| Compound | Case | Functional | Remark | Result |
|---|---|---|---|---|
| (101)-oriented α-cristobalite SiO$_2$ with single ≡Si–OH groups at a surface concentration of 4.9 nm⁻² | reaction O-H* + Ru(EtCp)2 → O-Ru(EtCp)* + EtCpH (Ru(EtCp)2 = bis(ethylcyclopentadienyl)ruthenium) at a full inhibitor layer of (dimethylamino)trimethylsilane (bound by SiMe3(NMe2) + H* → SiC3H9* + C2H7N; 2.5 per nm²), at a gas pressure of 10 Pa, in a 1.63 nm² simulation cell | transition-state theory on r²SCAN+rVV10 | not checked against measurements; a higher saddle may lie on the way; with estimated vibrations | log10 of the net rate per site in s⁻¹, ignoring competing reactions (150 °C) -40.8; log10 of the net rate per site in s⁻¹, ignoring competing reactions (250 °C) -33.7; log10 of the net rate per site in s⁻¹, ignoring competing reactions (350 °C) -28.8 |
| bare W(110) slab | reaction [S]* + HfCp2Cl2 → Cl* + [S]Hf(C5H5)2Cl* (HfCp2Cl2 = dichlorobis(cyclopentadienyl)hafnium) at a full inhibitor layer of butanethiol (bound by BuSH → C4H9* + S* + ½ H2; 2.7 per nm²), at a gas pressure of 10 Pa, in a 1.48 nm² simulation cell | transition-state theory on optB88-vdW//r²SCAN+rVV10 | not checked against measurements; from a constrained structure, not a true saddle; the product can fall back, so it assumes a further step that takes 1 s; the separated products may be too high; with estimated vibrations | log10 of the net rate per site in s⁻¹, ignoring competing reactions (150 °C) -12.1; log10 of the net rate per site in s⁻¹, ignoring competing reactions (250 °C) -12.6; log10 of the net rate per site in s⁻¹, ignoring competing reactions (350 °C) -13.0 |
| bare Mo(110) slab | reaction MoO2Cl2 → MoOCl2* + O* at a full inhibitor layer of butanal (bound by butanal → C4H7O* + ½ H2; 5.9 per nm²), less one molecule per cell,, at a gas pressure of 10 Pa, in a 1.54 nm² simulation cell | transition-state theory on optB88-vdW//r²SCAN+rVV10 | not checked against measurements; a higher saddle may lie on the way; the adsorbed precursor is ionized, so this holds only at about one per cell; the inhibitors move aside, over an unknown barrier; with estimated vibrations | log10 of the net rate per site in s⁻¹, ignoring competing reactions (250 °C) 4.2; log10 of the net rate per site in s⁻¹, ignoring competing reactions (400 °C) 4.2; log10 of the net rate per site in s⁻¹, ignoring competing reactions (550 °C) 3.7 |
| amorphous Si$_3$N$_4$ with surface densities of 4.3 NH$_2$ and 4.3 NH per nm² | reaction MeSH → SMe* + H* (by S-H scission, opening one of the surface's Si-N bonds; MeSH = methanethiol), at a gas pressure of 10 Pa, in a 1.16 nm² simulation cell | transition-state theory on HSE06-D3(BJ)//r²SCAN+rVV10 | r2SCAN+rVV10 missed its lab check on sticking probabilities; its edge-sharing tetrahedra may be unusually reactive; one patch of a glass that a learned potential made; the product can fall back, so it assumes a further step that takes 1 s; the slab has a lower form; with estimated vibrations | log10 of the net rate per site in s⁻¹, ignoring competing reactions (150 °C) -5.9; log10 of the net rate per site in s⁻¹, ignoring competing reactions (250 °C) -7.1; log10 of the net rate per site in s⁻¹, ignoring competing reactions (350 °C) -7.9; log10 of the net rate per site in s⁻¹, ignoring competing reactions (450 °C) -8.5 |
| amorphous InGaZnO4 with 6.9 OH per nm² | reaction [C4H9S]* + Hf(NMe2)4 → NMe2* + [C4H9S]Hf(NMe2)3 (Hf(NMe2)4 = tetrakis(dimethylamido)hafnium) at a full inhibitor layer of butanethiol (bound by BuSH + OH* → C4H9S* + H2O; 5.2 per nm²), less one molecule per cell,, 1.16 nm² cell, gas at 10 Pa | transition-state theory on HSE06-D3(BJ)//r²SCAN+rVV10 | not checked against measurements; from a constrained structure, not a true saddle; one patch of a glass that a learned potential made; the slab has a lower form; with estimated vibrations | log10 of the net rate per site in s⁻¹, ignoring competing reactions (150 °C) -19.3; log10 of the net rate per site in s⁻¹, ignoring competing reactions (250 °C) -16.6; log10 of the net rate per site in s⁻¹, ignoring competing reactions (350 °C) -14.8 |
| bare Cu(111) | reaction [C2H3O2]* + Ta(NMe2)5 → NMe2* + [C2H3O2]Ta(NMe2)4* (Ta(NMe2)5 = pentakis(dimethylamido)tantalum) at a full inhibitor layer of acetic acid (bound by AcOH → C2H3O2* + ½ H2; 6.7 per nm²), less one molecule per cell,, 1.48 nm² cell, gas at 10 Pa | transition-state theory on r²SCAN+rVV10 | not checked against measurements; a product has no bond to the surface, and might desorb; a surface atom is drawn up, over an unknown barrier; from a constrained structure, not a true saddle; the constraint may raise the top; the product can fall back, so it assumes a further step that takes 1 s; with estimated vibrations | log10 of the net rate per site in s⁻¹, ignoring competing reactions (150 °C) -13.2; log10 of the net rate per site in s⁻¹, ignoring competing reactions (250 °C) -11.0; log10 of the net rate per site in s⁻¹, ignoring competing reactions (350 °C) -10.5 |
| amorphous HfO2 with 6.7 OH per nm² | reaction Ti(NMe2)4 → Ti(NMe2)3* + NMe2* (Ti(NMe2)4 = tetrakis(dimethylamido)titanium), 1.19 nm² cell, gas at 10 Pa | transition-state theory on r²SCAN+rVV10 | this method missed its lab check on sticking probabilities; a lower path may exist; includes a rearrangement of the surface; one patch of a glass that a learned potential made; the product can fall back, so it assumes a further step that takes 1 s; with estimated vibrations | log10 of the net rate per site in s⁻¹, ignoring competing reactions (150 °C) -11.1; log10 of the net rate per site in s⁻¹, ignoring competing reactions (250 °C) -11.7; log10 of the net rate per site in s⁻¹, ignoring competing reactions (350 °C) -12.9; log10 of the net rate per site in s⁻¹, ignoring competing reactions (450 °C) -13.7 |
| hydroxylated rutile SnO2(110), with 4.7 terminal OH and 4.7 bridging OH per nm² | reaction OH* + BuSH → SBu* + H2O (BuSH = butanethiol), at a gas pressure of 10 Pa, in a 1.29 nm² simulation cell | transition-state theory on optB88-vdW//r²SCAN+rVV10 | r2SCAN+rVV10 missed its lab check on sticking probabilities; sensitive to the slab's thickness | log10 of the net rate per site in s⁻¹, ignoring competing reactions (150 °C) -7.0; log10 of the net rate per site in s⁻¹, ignoring competing reactions (250 °C) -6.0; log10 of the net rate per site in s⁻¹, ignoring competing reactions (350 °C) -5.3; log10 of the net rate per site in s⁻¹, ignoring competing reactions (450 °C) -4.7 |
| amorphous Al2O3 with 7.2 OH per nm² | reaction C3H9OSi* + H2 → C3H10OSi + H* at a full inhibitor layer of hexamethyldisilazane (bound by SiMe3(NHSiMe3) + H* → SiC3H9* + SiC3H11N; 2.7 per nm²), 1.11 nm² cell, gas at 10 Pa | transition-state theory on rev-vdW-DF2//r²SCAN+rVV10 | r2SCAN+rVV10 missed its lab check on layers' densities and losses; one patch of a glass that a learned potential made; the slab has a lower form | log10 of the net rate per site in s⁻¹, ignoring competing reactions (150 °C) -17.9; log10 of the net rate per site in s⁻¹, ignoring competing reactions (250 °C) -13.8; log10 of the net rate per site in s⁻¹, ignoring competing reactions (350 °C) -11.2; log10 of the net rate per site in s⁻¹, ignoring competing reactions (450 °C) -9.3 |
| a-WO$_3$ surface (4.1 OH nm⁻²) representing the native oxide of tungsten | reaction O-H* + Ru(tmm)(CO)3 → O-Ru(CO)3(tmm·H)* (Ru(tmm)(CO)3 = tricarbonyl(trimethylenemethane)ruthenium) at a full inhibitor layer of trimethoxy(propyl)silane (bound by Si(nPr)(OMe)3 + H* → SiC5H13O2* + CH4O; 2.0 per nm²), less one molecule per cell,, at a gas pressure of 10 Pa, in a 1.46 nm² simulation cell | transition-state theory on optB88-vdW//r²SCAN+rVV10 | not checked against measurements; an unconfirmed saddle; one patch of a glass that a learned potential made; the product can fall back, so it assumes a further step that takes 1 s; with estimated vibrations | log10 of the net rate per site in s⁻¹, ignoring competing reactions (150 °C) -6.2; log10 of the net rate per site in s⁻¹, ignoring competing reactions (250 °C) -7.7; log10 of the net rate per site in s⁻¹, ignoring competing reactions (350 °C) -8.7 |
| bare Ru(0001) slab | reaction Si(nBu)(OH)3 → C4H11O3Si* + H* (by C-H scission; Si(nBu)(OH)3 = butyltrihydroxysilane), at a gas pressure of 10 Pa, in a 1.01 nm² simulation cell | transition-state theory on optB88-vdW//r²SCAN+rVV10 | r2SCAN+rVV10 missed its lab check on sticking probabilities; assumes that the H is carried off; crowded by its periodic images; with estimated vibrations | log10 of the net rate per site in s⁻¹, ignoring competing reactions (150 °C) 4.3; log10 of the net rate per site in s⁻¹, ignoring competing reactions (250 °C) 4.3; log10 of the net rate per site in s⁻¹, ignoring competing reactions (350 °C) 4.0; log10 of the net rate per site in s⁻¹, ignoring competing reactions (450 °C) 3.5 |
| clean (100)-oriented TiN surface | reaction SiMe(NMe2)3 → C7H20N3Si* + H* (by C-H scission, with the H going to the surface's N; SiMe(NMe2)3 = tris(dimethylamino)(methyl)silane), at a gas pressure of 10 Pa, in a 1.16 nm² simulation cell | transition-state theory on r²SCAN+rVV10 | this method missed its lab check on sticking probabilities; the product can fall back, so it assumes a further step that takes 1 s; with estimated vibrations | log10 of the net rate per site in s⁻¹, ignoring competing reactions (150 °C) -14.2; log10 of the net rate per site in s⁻¹, ignoring competing reactions (250 °C) -15.0; log10 of the net rate per site in s⁻¹, ignoring competing reactions (350 °C) -15.6; log10 of the net rate per site in s⁻¹, ignoring competing reactions (450 °C) -15.9 |